GaAuTi (P-6m2)
functional: r2SCAN meta-GGA
cell volume per atom: 16 Å³ per atom

VMgSiO4 (Imma)
functional: r2SCAN meta-GGA
cell volume per atom: 10 Å³ per atom

BiGeTe3 (P-31m)
functional: r²SCAN+D4
cell volume per atom: 34 Å³ per atom

Ta2KCsO6 (P4/mmm)
functional: r²SCAN+rVV10
cell volume per atom: 13 Å³ per atom